{"compound": "beta-Si3N4", "space_group": "P63/m", "system": "yttrium at the silicon position, net charge -1 e", "method": "r²SCAN", "off-center displacement of Y [Å]": 0.18}
{"compound": "gas-phase ion-pair formation e⁻ + ZrCp(NMe2)2 → ZrCp(NMe2)⁺ (rearranged) + NMe2⁻ + e⁻", "method": "PBE0-D3(BJ)//ωB97X-D3(BJ)", "remark": "not checked against measurements", "0 K thermochemical threshold energy [eV]": 8.48}
{"compound": "reaction Ta(CH3O)5(g) + 2 SiH2I2(g) → TaSi2(s) + 5 CO(g) + 15/2 H2(g) + 4 HI(g)", "method": "ωB97M(2) with measured sublimation enthalpies and rev-vdW-DF2's formation energy of the solid", "remark": "the same calculation in ωB97M-V missed its lab check", "ΔH_rxn(298 K) [eV]": 9.80}
{"compound": "Fd-3m Si with [C_Si] = 1.5×10²¹ cm⁻³ (3.12% of lattice sites)", "system": "periodic charge-neutral doping, pristine r2SCAN lattice constants, SOC not included", "method": "TASK on r²SCAN geometries", "remark": "not checked against measurements", "number of itinerant carriers in the host bands per dopant": 0.00}
{"compound": "removal of CO from gaseous RuF2(CO)4 to leave RuF2(CO)3", "method": "B2GP-PLYP-D3(BJ)//ωB97X-D3(BJ)", "remark": "not checked against measurements", "bond strength (BDE, 0 K) [eV]": 1.03}
{"compound": "cubic Y2O3", "system": "ruthenium at the yttrium position, substitutional site 8a, coordination number 6 with O ligands, mean bond length at the site 2.28 Å", "method": "r²SCAN", "Bader charge of the Ru atom in charge state +4 [e]": 2.34, "Bader charge of the Ru atom in charge state +3 [e]": 2.25, "Bader charge of the Ru atom in charge state +2 [e]": 2.14, "Bader charge of the Ru atom in charge state +1 [e]": 1.85, "Bader charge of the Ru atom in charge state 0 [e]": 1.49, "Bader charge of the Ru atom in charge state -1 [e]": 1.06}
{"compound": "gas-phase dissociation IrCp(PH3)⁺ → IrCp⁺ + PH3", "method": "ωB97M-V//ωB97X-D3(BJ)", "remark": "not checked against measurements", "E_diss at 0 K [eV]": 2.53}
{"compound": "amorphous HfO2, initial OH coverage 6.7 nm⁻², adsorbed HCl amount 6.7 nm⁻²", "system": "lateral cell area of 1.20 nm²", "method": "r²SCAN+rVV10", "remark": "a rebuilt layer, which a real surface needn't reach; from a provisional projection; one patch of a glass that a learned potential made", "initial mean ICOHP of intact Hf–O backbonds, surface Hf later bonded to 1 added Cl [eV]": -4.79, "⟨ICOHP⟩ of intact Hf–O backbonds, after modification, surface Hf with 1 added Cl [eV]": -4.68}
{"compound": "gas-phase ion-pair formation e⁻ + Se(NH2)(NEtMe) → Se(NEtMe)⁺ + NH2⁻ + e⁻", "method": "B2GP-PLYP-D3(BJ)//ωB97X-D3(BJ)", "remark": "not checked against measurements", "0 K thermochemical threshold energy [eV]": 8.99}
{"compound": "H-terminated Ge(110) (apart from the reaction site)", "system": "band of the Ge-Si stretch of SiH3 bonded to Ge (one mode per cell) at the reacting site before the step SiH3* → SiH* + H2(g) (at two bonded surface atoms (Ge-SiH3 and Ge-H)), lateral cell size 1.4 nm²", "method": "r²SCAN+rVV10", "harmonic vibrational frequency [cm⁻¹]": 339, "harmonic wavenumber with deuterium substituted for hydrogen [cm⁻¹]": 327}
{"compound": "V_O filled by two H in amorphous In-Ga-Zn-O, In:Ga:Zn = 3:2:1", "system": "mean across sites", "method": "HSE06", "remark": "a learned potential made the glass; not checked against measurements; in r2SCAN it would probably ionise first at some sites", "lowest E_m for one H jump from metal to metal, charge 0 [eV]": 0.73, "minimum activation barrier for one-step conversion of two M–H bonds to one M–H bond and one O–H bond at charge 0 [eV]": 1.32}
{"compound": "vapor-phase elimination of atomic Cl from SFCl to give SF", "method": "CCSD(T)//ωB97X-D3(BJ)", "remark": "not checked against measurements", "bond strength (BDE, 0 K) [eV]": 2.73}
{"compound": "Ta solute at the Σ9(114)[1-10] STGB in bcc Mo", "system": "replacing molybdenum 2.9 Å from the grain-boundary plane, one solute atom for every 0.84 nm²", "method": "r²SCAN", "remark": "this method missed its lab check", "segregation energy ΔE_seg from a bulk Mo substitutional site (negative if bound) [eV]": 0.05}
{"compound": "zinc-blende GaSb", "space_group": "F-43m", "system": "Ge on Ga's site", "method": "DD-RSH-CAM", "remark": "this method missed its lab check", "most positive stable charge [e]": 1, "lower end of the stable charge-state range [e]": 0.00}
{"compound": "the aqueous cleavage of the Si-Ge bond of Si(OSiH3)3-GeH3 (a cluster model of SiGe under its native oxide) by F⁻", "system": "3 further explicit waters, etchant at 1 mol/L, associative path", "method": "ωB97M-V/SMD//B3LYP-D4", "remark": "this method missed its lab check", "electronic energy of the third intermediate relative to the separated reactants (with the bond broken and a new group on the center) [kJ/mol]": -49.1, "electronic energy of the 4th TS (H is transferred) minus the sum of the electronic energies of the isolated reactants [kJ mol⁻¹]": -33.8, "E_elec(PC) rel. to isolated reactants [kJ mol⁻¹]": -151.3}
{"compound": "isolated system of one neutral argon atom and one neutral cadmium atom", "system": "lowest state found, positive when the dipole vector (− to +) points toward Cd", "method": "scalar-relativistic r²SCAN", "electric dipole moment μ(r = 2.2 Å) [D]": -3.13, "electric dipole moment μ(r = 2.4 Å) [D]": -2.46, "electric dipole moment μ(r = 2.6 Å) [D]": -1.85, "electric dipole moment μ(r = 2.8 Å) [D]": -1.34, "electric dipole moment μ(r = 3 Å) [D]": -0.95, "electric dipole moment μ(r = 3.25 Å) [D]": -0.60}
{"compound": "gas-phase reaction Ba(iPr-amd)2 → Ba(iPr-amd) + iPr-amd", "system": "iPr-amd: N,N'-diisopropylacetamidinato", "method": "a collision-limit estimate on r²SCAN-D4//PBE0-D3(BJ)", "remark": "not checked against measurements", "upper bound on log10(k∞/s⁻¹) at 200 °C": -18.5, "upper bound on log10(k∞/s⁻¹) at 300 °C": -11.4, "upper bound on log10(k∞/s⁻¹) at 400 °C": -6.4}
{"compound": "pristine TiN (100) facet", "system": "O atom (bonded to C; O-C 1.15 Å) of intact adsorbed W(CO)6, surface coverage 0.86 nm⁻²", "method": "r²SCAN on r²SCAN+rVV10 geometries", "atoms-in-molecules (AIM) charge on O in the ground state [e]": -1.14}
{"compound": "SiGe (space group F-43m) doped with 8.7×10²⁰ cm⁻³ Ga occupying 3.7% of the Ge sublattice", "system": "periodically doped ordered alloy, neutral impurities, r2SCAN cell parameters from before doping, excluding SOC", "method": "LAK on r²SCAN geometries", "remark": "not checked against measurements", "doped-to-undoped band velocity ratio at the Fermi surface, corrected for supercell band folding": 1, "spectral weight of the unfolded band at the Fermi surface [%]": 93, "fraction of the band's weight on gallium at the Fermi surface [%]": 5.5, "contribution of the replaced host atom to the band at the Fermi surface before doping [%]": 2.2}
{"compound": "BF2 adsorbed on Ir(211)", "method": "rev-vdW-DF2", "net charge of the adsorbed species by Bader analysis [e]": 0.03, "ΔWF on adsorption, 1.09 nm² per adsorbate [eV]": 0.40, "top harmonic vibrational frequency of the adsorbed species [cm⁻¹]": 1250}
{"compound": "product-complex minimum on the gas-phase potential energy surface for Si(OCH3)3(CH2CH2CH3) + Si(O)(OSiH3)3 → Si(OCH3)3(CH2CH2CH2) + Si(OH)(OSiH3)3", "system": "doublet; second reactant: a molecular model of a non-bridging oxygen, which is an Si-O radical; surface modeled: silica", "method": "r²SCAN-D4//ωB97X-D3(BJ)", "remark": "not checked against measurements", "H(298 K) − ΣH(free reactants, 298 K) [kJ mol⁻¹]": -140.9}
{"compound": "appearance of Br⁺ from gaseous PO2Br under electron impact (co-products: PO2 + 2 e⁻)", "method": "B2GP-PLYP-D3(BJ)//ωB97X-D3(BJ)", "remark": "not checked against measurements", "0 K thermochemical threshold energy [eV]": 14.42}
{"compound": "SiMe3(NMe2) adsorbed on hydroxylated bixbyite In2O3(111), with 3.4 bridging OH per nm²", "system": "molecular adsorption, coverage 0.56 nm⁻²", "method": "r²SCAN+rVV10", "distortion energy of the surface on adsorption [eV]": 0.26, "E(adsorbate in adsorbed geometry) − E(relaxed free adsorbate) [eV]": 0.25, "interaction energy of the deformed adsorbate and surface [eV]": -1.53, "ΔE_c,nl on adsorption (nonlocal dispersion term) [eV]": -0.60}
{"compound": "H adatom on Al(111)", "method": "transition-state theory on RPBE with r²SCAN+rVV10's prefactor", "remark": "the same calculation in r2SCAN+rVV10 missed its lab check on barriers", "rate constant k_hop(25 °C) per path, easiest direction [s⁻¹]": 5.8e+10, "rate constant k_hop(100 °C) per path, easiest direction [s⁻¹]": 1.9e+11, "rate constant k_hop(250 °C) per path, easiest direction [s⁻¹]": 7.7e+11}
{"compound": "Σ25 (710)[001] symmetric tilt grain boundary in β-Sn", "method": "r²SCAN", "remark": "r2SCAN puts another bulk phase lower; a lower structure may exist; may depend on the cell's size; the boundary is a wide layer", "nearest-neighbour Sn–Sn distance [Å]": 2.92}
{"compound": "amorphous 1:3:2 indium-gallium-zinc oxide", "system": "O atom (neighbours Ga at 1.83 Å (which has 3 O), Zn at 1.88 Å (5 O), In at 2.25 Å (6 O); 2.89 Å from the defect) at an O vacancy (charge +1; the missing O was bonded to 2 Ga and 1 Zn; nearest metals Ga at 1.7 Å, Ga at 1.7 Å, Zn at 2.6 Å, Ga at 3.3 Å and Zn at 3.5 Å)", "method": "r²SCAN", "remark": "not checked against measurements; a learned potential made the glass; this form is never the stable one in HSE06", "¹⁷O a_iso [MHz]": -32.2, "¹⁷O hyperfine coupling A_xx (smallest-magnitude principal value) [MHz]": -22.5, "intermediate-magnitude ¹⁷O A-tensor principal component [MHz]": -22.8, "oxygen-17 principal hyperfine parameter A of largest magnitude [MHz]": -51.2}
{"compound": "WB4", "space_group": "P63/mmc", "method": "rev-vdW-DF2", "atomic volume [Å3/atom]": 8.3}
{"compound": "anatase-phase TiO2 in which carbon replaces 1 of the titanium atoms in 8 formula units", "system": "SG P1, stress = 0", "method": "r²SCAN+rVV10", "remark": "not checked against measurements", "average distance from Ti to its bonded neighbors [Å]": 1.916, "length of the shortest bond to any titanium atom [Å]": 1.757, "CN_eff(Ti)": 5.2, "maximum deviation of titanium from its ideal crystallographic position [Å]": 0.20, "average distance from C to its bonded neighbors [Å]": 1.284, "length of the shortest bond to any carbon atom [Å]": 1.254}
{"compound": "gaseous bis(cyclopentadienyl)iron (FeCp2)", "system": "C atom (bonded to H, 2 C and Fe; one of 10 alike), isolated molecule", "method": "r²SCAN ΔSCF on r²SCAN+rVV10 geometries", "vacuum-referenced C 1s core-level binding energy calibrated against one experimental peak [eV]": 290.05, "ΔE_B(C 1s) relative to C bound to 4 H in CH4(g) [eV]": -0.79, "initial-state contribution to the C 1s core-level shift relative to C bonded to 4 H in gas-phase CH4 [eV]": 0.79, "screening term in ΔE_B(C 1s) relative to C bound to 4 H in CH4(g) [eV]": -1.58}
{"compound": "isolated Ru adatom on W(110) whose top layer contains Sb at a fraction of 1/4", "method": "r²SCAN+rVV10", "remark": "not checked against measurements; the adatom is metastable, as it's lower once it enters or rearranges the surface; the adatom is partly embedded, or the surface buckles under it; the added element's arrangement is assumed", "hopping diffusion barrier E_hop along the lowest-barrier direction [eV]": 1.355, "adatom migration barrier for hopping in the second most favorable direction [eV]": 1.380, "exchange-mechanism migration barrier of the adatom at the surface [eV]": 0.138}
{"compound": "gas-phase reaction Si(CH3)3(OCH3) + cyclo[OSiH2OSiH2OSiH2OSiH2] → Si(CH3)3(OSiH2OSiH2OSiH2OSiH2OCH3)", "system": "second reactant: a molecular model of a siloxane ring of four Si; surface modeled: silica", "method": "PBE0-D3(BJ)//ωB97X-D3(BJ)", "remark": "not checked against measurements", "enthalpy of reaction at 298 K [kJ mol⁻¹]": -29.2}
{"compound": "aqueous cleavage of the Si-O bond of Si(CH3)2(OSi(CH3)3)-OSi(CH3)3 by acid hydrolysis with H3O⁺", "system": "reactants plus 3 explicit H2O, etchant conc. 1 M, direct non-adduct route", "method": "ωB97M-V/C-PCM//B3LYP-D4", "remark": "this method missed its lab check; probably too high, as the hydronium must stay beside the bond", "ΔG(separated reactants → reactant complex) at 25 °C [kJ mol⁻¹]": 40.6, "G(product complex) − G(separated reactants) at 25 °C [kJ mol⁻¹]": 42.6}